Simulation summary

DFT (LDA) run on VSn3S8 in R-3m, rhombohedral finished: density of states within about 0.4 eV of the Fermi level = 0.455 states/eV per atom, spin polarisation near the Fermi level = 52.83 %, largest spin moment on one atom = 1.105 μB
r2SCAN+rVV10+SOC run on Sc3Au2Cu in P4/mmm, tetragonal (remark: doubtful: it includes the strain energy of another functional's geometry) finished: formation energy = -0.69 eV/atom